Relaxed structures from a DFT study of the P vacancy at the P core of the perfect 60° dislocation in InP (F-43m)

They can include metastable forms and reference structures, such as a clean host or a free molecule. Learned potentials proposed many of the starting structures, and made any amorphous part.

The defect in the dipole's cell (In288P287, charge -1), relaxed in r2SCAN:
575
Lattice="19.6787 -20.5315 -0.9592 23.5939 20.5315 0.4259 0 0 16.707" pbc="T T T"
P 25.768 -0.475 -0.327
P 16.718 -3.892 0.041
P 23.938 -3.851 -0.042
In 19.052 -2.98 -0.047
In 26.348 -2.995 -0.041
P 21.715 -7.26 0.132
P 29.093 -7.203 0.149
In 24.119 -6.413 0.102
P 31.577 -3.578 0.101
P 21.509 -17.539 0.198
In 23.971 -16.668 0.19
P 24.134 -14.097 0.218
In 26.582 -13.268 0.23
P 26.642 -10.678 0.197
In 21.778 -9.82 0.2
In 29.08 -9.822 0.228
In 16.907 -6.426 0.205
In 31.518 -6.238 0.201
P 11.39 -0.652 0.207
In 16.806 -16.682 0.26
P 16.947 -14.129 0.328
In 19.344 -13.244 0.255
P 19.378 -10.688 0.257
In 14.623 -9.843 0.386
P 14.55 -7.319 0.395
In 12.041 -3.099 0.413
In 34.202 -2.897 0.41
P 12.239 -10.695 0.531
In 9.825 -6.582 0.632
P 42.126 -0.472 0.574
In 37.467 0.437 0.61
P 34.994 -0.417 0.694
P 7.412 -7.322 0.75
P 9.773 -4.105 0.796
P 37.997 2.958 0.763
In 5.335 -2.939 0.91
In 33.448 4.076 0.941
In 35.855 7.321 0.885
P 33.439 6.581 0.999
P 5.899 -0.438 1.07
In 1.309 0.461 1.092
P 31.09 3.192 1.07
In 31.018 10.699 1.096
In 8.394 0.326 1.191
P 9.149 2.851 1.175
In 28.659 7.362 1.171
P 28.62 9.883 1.2
In 11.74 3.454 1.349
P 11.763 6.16 1.289
P 26.312 6.425 1.303
In 14.161 7.151 1.349
P 14.2 9.783 1.272
P 21.479 9.8 1.344
In 16.631 10.645 1.334
In 23.878 10.686 1.306
P 16.719 13.236 1.331
P 23.946 13.242 1.34
In 26.342 14.149 1.289
In 26.447 3.88 1.358
P 19.1 6.368 1.394
In 21.504 7.237 1.377
In 19.165 14.081 1.366
P 19.394 16.646 1.43
P 26.524 16.695 1.377
In 21.854 17.539 1.429
P 16.827 2.923 1.478
P 24.109 2.957 1.476
In 19.234 3.8 1.498
P 14.841 -0.553 1.626
P 22.172 -0.467 1.745
P 29.325 -0.421 1.721
In 17.199 0.37 1.704
In 24.531 0.425 1.724
In 22.662 -2.995 2.021
In 31.421 0.868 2.025
P 20.282 -3.851 2.063
P 27.684 -3.81 2.083
In 15.479 -3.015 2.09
In 30.122 -2.899 2.126
P 25.376 -7.248 2.202
In 20.487 -6.401 2.212
In 27.799 -6.39 2.219
P 17.93 -17.574 2.34
In 20.353 -16.664 2.294
P 20.521 -14.105 2.337
In 22.94 -13.237 2.307
P 22.991 -10.67 2.29
P 30.276 -10.749 2.328
In 18.189 -9.821 2.349
In 25.413 -9.824 2.278
P 18.11 -7.276 2.297
P 32.729 -7.179 2.312
In 15.805 -13.232 2.427
P 15.807 -10.695 2.463
In 13.354 -6.465 2.495
In 35.199 -6.401 2.455
P 13.201 -3.959 2.485
P 35.388 -3.819 2.505
In 11.045 -9.874 2.638
In 37.905 -2.998 2.563
P 11.007 -7.369 2.708
P 38.555 -0.489 2.692
In 41.009 0.429 2.669
In 34.046 0.685 2.824
In 6.309 -6.399 2.855
In 8.785 -2.974 2.878
In 36.948 3.929 2.865
P 6.413 -3.871 2.967
P 34.556 3.168 3.006
P 37.01 6.455 2.956
P 9.705 -0.631 3.086
In 32.259 7.395 3.103
P 2.425 -0.432 3.182
In 4.902 0.458 3.215
P 5.469 2.989 3.239
In 29.915 4.062 3.17
P 29.87 6.57 3.247
P 32.22 9.905 3.171
In 7.992 3.781 3.268
P 8.096 6.372 3.284
In 10.567 7.152 3.338
In 13.001 10.721 3.339
In 27.455 10.745 3.303
P 15.406 6.25 3.444
In 25.116 7.287 3.396
P 17.841 9.762 3.424
P 25.077 9.837 3.386
In 20.261 10.64 3.432
P 20.353 13.211 3.45
P 27.502 13.281 3.361
In 22.771 14.102 3.436
P 13.029 2.54 3.481
P 27.649 3.016 3.453
In 15.444 3.613 3.541
P 22.738 6.396 3.465
In 17.824 7.17 3.471
P 23 16.66 3.51
In 25.424 17.585 3.483
P 20.519 2.961 3.594
In 22.895 3.841 3.552
P 18.559 -0.46 3.806
P 25.768 -0.471 3.847
In 13.37 -0.171 3.752
In 20.924 0.418 3.797
In 28.081 0.503 3.77
P 23.938 -3.849 4.132
In 19.036 -2.981 4.131
In 26.347 -2.992 4.134
P 16.693 -3.871 4.223
P 21.714 -7.258 4.307
P 29.092 -7.202 4.324
In 24.118 -6.411 4.278
P 31.576 -3.576 4.275
P 21.509 -17.537 4.377
In 16.805 -16.68 4.437
In 23.971 -16.663 4.367
P 24.134 -14.093 4.396
In 26.583 -13.265 4.406
In 19.344 -13.242 4.431
P 19.379 -10.686 4.432
P 26.641 -10.676 4.374
In 21.778 -9.818 4.376
In 29.079 -9.82 4.401
In 16.903 -6.402 4.38
In 31.518 -6.237 4.375
P 16.947 -14.126 4.505
In 12.173 -2.699 4.517
In 14.625 -9.834 4.562
P 14.551 -7.31 4.567
In 34.201 -2.896 4.585
P 12.244 -10.696 4.701
In 9.89 -6.423 4.8
P 42.126 -0.469 4.753
In 37.466 0.438 4.787
P 7.481 -7.243 4.923
P 9.934 -3.908 4.909
P 34.994 -0.416 4.87
P 37.997 2.959 4.94
In 5.375 -2.922 5.069
In 8.667 0.31 5.143
In 33.449 4.077 5.116
In 35.857 7.321 5.059
P 31.09 3.194 5.245
P 33.442 6.582 5.173
P 6.085 -0.447 5.277
In 1.307 0.462 5.273
In 28.674 7.39 5.349
In 31.051 10.764 5.273
P 9.196 2.869 5.364
P 11.769 6.223 5.446
P 14.206 9.798 5.44
P 28.652 9.918 5.376
In 11.766 3.572 5.476
In 26.454 3.894 5.535
P 26.327 6.441 5.479
In 14.182 7.173 5.504
In 21.516 7.252 5.547
P 21.487 9.812 5.518
In 16.638 10.653 5.504
In 23.886 10.696 5.478
P 16.722 13.241 5.504
P 23.957 13.252 5.514
In 19.168 14.084 5.54
In 26.354 14.16 5.459
P 16.865 2.942 5.649
P 19.113 6.389 5.566
P 19.396 16.648 5.606
P 26.556 16.706 5.554
In 21.855 17.541 5.606
P 24.117 2.967 5.652
In 19.262 3.827 5.658
P 15.058 -0.544 5.811
P 22.177 -0.459 5.925
P 29.325 -0.42 5.896
In 17.362 0.414 5.894
In 24.537 0.432 5.902
P 20.287 -3.851 6.234
In 22.666 -2.988 6.195
In 31.42 0.869 6.197
P 27.684 -3.808 6.258
In 15.519 -3.013 6.339
In 30.122 -2.898 6.302
P 25.377 -7.247 6.377
In 20.488 -6.401 6.389
In 27.799 -6.388 6.395
P 17.93 -17.572 6.517
In 20.352 -16.661 6.47
P 20.521 -14.102 6.514
In 22.939 -13.235 6.484
P 22.991 -10.668 6.466
P 30.278 -10.74 6.504
In 18.189 -9.817 6.523
In 25.414 -9.823 6.454
P 18.11 -7.273 6.467
P 32.73 -7.175 6.487
In 15.804 -13.228 6.603
P 15.807 -10.691 6.639
In 35.201 -6.398 6.63
P 13.201 -3.91 6.596
In 13.365 -6.422 6.654
P 35.388 -3.816 6.68
In 37.905 -2.996 6.739
In 11.05 -9.858 6.794
In 41.008 0.431 6.846
P 11.018 -7.349 6.859
P 38.554 -0.487 6.869
In 6.307 -6.41 7.026
In 8.817 -3.118 7.045
In 34.044 0.687 6.998
In 36.947 3.93 7.041
P 6.412 -3.88 7.141
P 37.01 6.457 7.131
P 34.555 3.169 7.181
P 2.459 -0.429 7.345
In 29.917 4.066 7.345
In 32.263 7.402 7.274
P 32.225 9.914 7.343
P 9.584 -0.678 7.381
In 4.948 0.455 7.356
P 5.474 2.992 7.414
In 7.988 3.78 7.436
P 29.873 6.574 7.423
P 8.1 6.372 7.458
In 10.567 7.164 7.519
In 13.004 10.726 7.513
In 27.457 10.745 7.475
P 27.5 13.281 7.534
P 13.148 2.839 7.599
P 27.651 3.018 7.629
P 15.455 6.364 7.617
P 22.74 6.402 7.639
In 17.874 7.229 7.648
In 25.119 7.291 7.57
P 17.863 9.807 7.601
P 25.078 9.841 7.559
In 20.282 10.665 7.608
P 20.365 13.231 7.626
In 22.784 14.114 7.61
In 13.647 0.268 7.733
In 15.561 3.775 7.701
In 22.9 3.847 7.727
P 23.012 16.669 7.684
In 25.438 17.592 7.651
P 20.524 2.968 7.768
In 28.084 0.505 7.947
P 18.605 -0.459 8.02
P 25.771 -0.469 8.026
In 20.96 0.43 7.998
P 23.941 -3.847 8.308
In 19.074 -2.982 8.317
In 26.351 -2.99 8.311
P 16.738 -3.892 8.424
In 23.973 -16.662 8.542
P 26.643 -10.675 8.549
P 21.716 -7.256 8.483
P 29.093 -7.199 8.501
In 24.12 -6.409 8.454
P 31.576 -3.575 8.452
P 21.512 -17.535 8.551
In 16.803 -16.678 8.612
P 24.136 -14.092 8.571
In 26.585 -13.265 8.581
In 19.343 -13.239 8.606
P 19.379 -10.684 8.607
In 21.778 -9.816 8.552
In 29.08 -9.816 8.579
In 16.915 -6.426 8.565
In 31.519 -6.235 8.552
P 11.457 -0.645 8.569
P 16.946 -14.125 8.68
In 14.62 -9.827 8.733
P 14.549 -7.299 8.732
In 12.094 -3.103 8.745
In 34.2 -2.896 8.761
P 12.238 -10.687 8.867
P 42.137 -0.467 8.923
In 9.832 -6.584 8.974
P 34.989 -0.415 9.045
In 37.46 0.44 8.961
P 7.417 -7.313 9.102
P 9.811 -4.099 9.117
P 37.995 2.96 9.116
In 5.379 -2.927 9.249
In 35.856 7.328 9.231
In 33.448 4.079 9.291
P 33.44 6.585 9.346
In 1.325 0.462 9.434
P 31.09 3.194 9.421
P 6.065 -0.443 9.457
In 8.607 0.399 9.451
P 9.222 2.915 9.539
In 28.663 7.367 9.525
In 31.022 10.706 9.45
P 11.777 6.251 9.628
P 14.21 9.82 9.621
P 28.624 9.889 9.553
In 26.356 14.16 9.635
In 11.807 3.602 9.659
In 26.45 3.886 9.712
P 19.12 6.39 9.745
P 26.315 6.43 9.656
In 14.19 7.202 9.688
In 21.522 7.253 9.726
P 21.491 9.815 9.695
In 16.645 10.668 9.683
In 23.89 10.697 9.655
P 16.726 13.253 9.682
P 23.959 13.253 9.69
In 19.173 14.091 9.717
P 26.558 16.706 9.726
P 16.868 2.955 9.825
P 24.112 2.962 9.829
In 19.272 3.823 9.84
P 19.4 16.654 9.782
In 21.861 17.545 9.779
P 14.958 -0.548 9.922
In 17.296 0.408 10.043
P 22.193 -0.463 10.118
P 29.324 -0.419 10.076
In 24.548 0.431 10.088
P 20.301 -3.855 10.423
P 27.686 -3.808 10.436
In 22.679 -2.993 10.379
In 31.42 0.87 10.379
In 15.51 -3.019 10.483
In 30.124 -2.898 10.48
In 20.35 -16.659 10.642
P 22.992 -10.666 10.641
In 25.415 -9.821 10.63
P 25.378 -7.245 10.554
In 20.495 -6.405 10.57
In 27.802 -6.39 10.574
P 17.929 -17.571 10.691
P 20.52 -14.101 10.688
In 22.938 -13.231 10.657
P 30.279 -10.733 10.684
In 18.191 -9.826 10.703
P 18.118 -7.282 10.652
P 32.731 -7.169 10.666
In 15.803 -13.229 10.777
P 15.805 -10.692 10.809
In 13.367 -6.476 10.844
In 35.202 -6.394 10.809
P 13.22 -3.959 10.844
P 35.388 -3.813 10.857
In 37.905 -2.994 10.914
In 11.05 -9.89 10.98
P 11.014 -7.385 11.047
P 38.551 -0.485 11.041
In 41.003 0.432 11.011
In 6.291 -6.428 11.21
In 8.784 -3.158 11.238
In 34.045 0.687 11.178
In 36.947 3.932 11.216
P 6.379 -3.896 11.329
P 37.007 6.459 11.304
P 34.555 3.169 11.356
P 2.448 -0.427 11.52
In 4.93 0.458 11.54
In 29.915 4.058 11.523
In 32.26 7.387 11.453
P 32.22 9.897 11.522
P 9.53 -0.715 11.593
P 5.478 2.993 11.587
In 7.994 3.791 11.625
P 8.103 6.38 11.636
P 29.869 6.565 11.601
In 10.57 7.175 11.704
In 25.114 7.284 11.749
P 25.07 9.834 11.739
In 13.005 10.735 11.695
In 27.448 10.735 11.655
P 27.485 13.27 11.715
P 13.143 2.84 11.781
P 27.647 3.013 11.807
P 15.453 6.365 11.795
P 22.737 6.396 11.819
In 17.874 7.229 11.824
P 17.863 9.807 11.777
In 20.283 10.664 11.785
P 20.365 13.231 11.802
In 22.783 14.113 11.786
In 25.437 17.591 11.824
In 13.574 0.26 11.873
In 15.558 3.776 11.882
In 22.897 3.841 11.907
P 23.011 16.669 11.858
P 20.52 2.965 11.951
In 28.084 0.502 12.129
P 18.563 -0.459 12.171
P 25.771 -0.472 12.212
In 20.93 0.423 12.164
P 23.946 -3.851 12.492
In 19.06 -2.98 12.486
In 26.354 -2.993 12.492
In 24.122 -6.413 12.634
P 16.721 -3.887 12.586
P 31.577 -3.576 12.631
P 21.507 -17.535 12.722
In 23.967 -16.654 12.712
P 24.134 -14.086 12.744
P 26.642 -10.671 12.726
In 21.779 -9.821 12.731
P 21.718 -7.261 12.664
P 29.094 -7.202 12.681
In 16.911 -6.424 12.738
In 31.519 -6.237 12.733
In 16.804 -16.681 12.789
In 26.583 -13.259 12.759
In 19.344 -13.246 12.785
P 19.38 -10.691 12.786
In 29.083 -9.822 12.765
P 11.403 -0.637 12.769
P 16.945 -14.126 12.855
In 14.625 -9.848 12.914
P 14.554 -7.322 12.92
In 34.202 -2.896 12.941
In 12.059 -3.088 12.958
P 12.241 -10.702 13.054
P 42.116 -0.468 13.093
In 37.467 0.44 13.14
In 9.827 -6.599 13.158
P 34.994 -0.415 13.224
P 7.411 -7.323 13.282
P 9.791 -4.114 13.307
P 37.995 2.962 13.292
In 5.354 -2.929 13.438
In 35.856 7.315 13.412
In 33.448 4.072 13.469
P 33.44 6.577 13.526
P 6.033 -0.445 13.639
In 1.291 0.466 13.597
P 31.09 3.187 13.598
In 31.017 10.696 13.628
In 8.586 0.374 13.68
P 9.21 2.896 13.719
In 28.658 7.36 13.703
P 28.618 9.882 13.732
In 11.793 3.588 13.849
P 11.773 6.24 13.807
P 26.31 6.424 13.835
P 14.207 9.815 13.798
In 23.882 10.692 13.834
In 26.345 14.153 13.816
In 26.445 3.879 13.891
P 19.112 6.384 13.923
In 14.185 7.195 13.869
In 21.515 7.246 13.905
P 21.484 9.809 13.873
In 16.642 10.663 13.862
P 16.724 13.249 13.859
P 23.949 13.247 13.868
In 19.171 14.088 13.894
P 26.539 16.7 13.905
P 16.854 2.948 14.006
P 24.105 2.958 14.01
In 19.257 3.817 14.021
P 19.395 16.651 13.957
In 21.855 17.541 13.952
P 14.934 -0.554 14.073
In 17.273 0.397 14.215
P 22.163 -0.465 14.292
P 29.327 -0.423 14.253
In 24.525 0.425 14.263
P 20.29 -3.854 14.594
P 27.686 -3.81 14.615
In 22.668 -2.993 14.552
In 31.423 0.865 14.556
P 25.378 -7.249 14.733
In 20.49 -6.405 14.745
In 15.501 -3.014 14.652
In 30.125 -2.901 14.659
In 20.353 -16.666 14.821
In 22.939 -13.238 14.838
P 22.991 -10.671 14.821
In 25.413 -9.825 14.81
P 18.114 -7.283 14.825
P 32.729 -7.18 14.845
In 27.801 -6.391 14.751
P 17.93 -17.574 14.868
P 20.521 -14.107 14.867
P 30.279 -10.755 14.866
In 18.19 -9.827 14.878
In 15.804 -13.234 14.957
P 15.806 -10.698 14.993
In 13.364 -6.485 15.022
In 35.2 -6.401 14.988
P 13.22 -3.971 15.018
P 35.388 -3.818 15.036
In 37.906 -2.997 15.093
In 11.048 -9.893 15.162
P 11.011 -7.389 15.232
P 38.556 -0.488 15.221
In 41.011 0.428 15.197
In 6.285 -6.431 15.389
In 8.77 -3.158 15.431
In 34.048 0.685 15.355
In 36.947 3.929 15.396
P 6.365 -3.902 15.508
P 34.555 3.168 15.536
P 37.008 6.456 15.487
In 32.259 7.384 15.631
P 2.393 -0.429 15.684
In 4.849 0.477 15.681
In 29.915 4.055 15.699
P 32.218 9.894 15.699
P 9.475 -0.714 15.827
P 5.461 2.996 15.755
In 7.98 3.791 15.8
P 8.097 6.378 15.81
P 29.868 6.562 15.777
In 27.442 10.731 15.833
In 10.573 7.141 15.898
In 25.107 7.279 15.927
P 25.064 9.828 15.917
In 13.002 10.72 15.878
P 27.479 13.266 15.892
P 13.125 2.812 15.969
P 27.648 3.011 15.983
P 15.442 6.351 15.975
P 22.729 6.389 15.998
In 17.862 7.218 16.003
P 17.856 9.797 15.956
In 20.275 10.657 15.963
P 20.358 13.223 15.98
In 22.776 14.107 15.966
P 22.996 16.663 16.036
In 25.418 17.585 16.003
In 13.574 0.231 16.06
P 20.504 2.959 16.132
In 15.534 3.76 16.064
In 22.884 3.833 16.087
In 20.896 0.416 16.344
In 28.081 0.499 16.301
P 18.522 -0.463 16.36
